Calculated properties

Task: estimate the r2SCAN result for hexagonal C2GaV4 in P63/mmc.
Answer: net moment 0.00 μB/atom

Task: estimate the r2SCAN result for rhombohedral CuMg4Pd3 in R-3m.
Answer: net moment 0.00 μB/atom

Q: What does r2SCAN+rVV10 give for cotunnite-type H2Sr in Pnma?
A: The net moment is 0.00 μB/atom.

Task: estimate the r2SCAN result for orthorhombic CoMn5 in Cmmm.
Answer: net moment 0.00 μB/atom